Simulation summary

A vacancy of Ga in wurtzite GaN [P63mc] (charge -2, spin 1/2, about Cs symmetry, nucleus: Ga with 4 N at 1.94 to 1.96 Å, 4.74 Å from the atom with the most spin, mean of 2 alike) was studied in HSE06, where its ⁶⁹Ga quadrupole coupling constant equals 3.00 MHz, its quadrupole asymmetry parameter equals 0.75, its spin-up minus spin-down electron count in the atom's Voronoi cell equals 0.003 electrons, its p-projected spin magnetization within the atom's PAW sphere equals 0.002 electrons and its atomic d spin population ρ_d (PAW sphere) equals 0.001 electrons.
Within DD-PBE0 on HSE06 geometries, Mg on Ga's site in beta-Ga2O3 [C2/m] (charge +1, spin 1, on the Ga site with 6 O at a mean 2.00 Å, about C1 symmetry, nucleus: Ga with 4 O at 1.81 to 1.90 Å, 4.58 Å from the atom with the most spin) is found to have a ⁶⁹Ga quadrupole coupling constant of 31.6 MHz and a spin-up minus spin-down electron count in the atom's Voronoi cell of -0.005 electrons.
Si on Ga's site next to Zn on Ga's site in InGaZnO4 [P2/m] (Ga and Zn ordered in rows, charge +1, spin 1/2, about C1 symmetry, nucleus: Ga with 5 O at 1.85 to 2.14 Å, 1.94 Å from the atom with the most spin) was studied in HSE06, where its ⁶⁹Ga quadrupole coupling constant equals 18.1 MHz, its quadrupole asymmetry parameter equals 0.85, its spin-up minus spin-down electron count in the atom's Voronoi cell equals -0.011 electrons, its integrated s spin density inside the atomic PAW sphere equals -0.004 electrons, its p-projected spin magnetization within the atom's PAW sphere equals -0.009 electrons and its atomic d spin population ρ_d (PAW sphere) equals -0.001 electrons.